Calculated properties

formula & symmetry & system & theory & remark & result \\
\hline
RuTiPb2O6 & I4/m & - & DFT (PBE) & - & spin polarisation near the Fermi level -99.69 %; largest spin moment on one atom 1.054 μB \\
Fe3O5 & Amm2 & applied [010]–[100] shear of +3% & DFT (PBE) & - & spin polarisation near the Fermi level -37.20 %; largest spin moment on one atom 3.461 μB; energy relative to the unstrained cell 1.955 meV/atom; shear stress 1.917 GPa \\
RuTiSr2O6 & P4/mmm & at 6 gigapascals & DFT (PBEsol) & doubtful & spin polarisation near the Fermi level 18.43 %; largest spin moment on one atom 0.321 μB \\
Co9Rh2Ir & P-62m & biaxially strained by +1.5% in the (0001) plane & DFT-LDA & - & spin polarisation near the Fermi level -20.35 %; largest spin moment on one atom 1.705 μB \\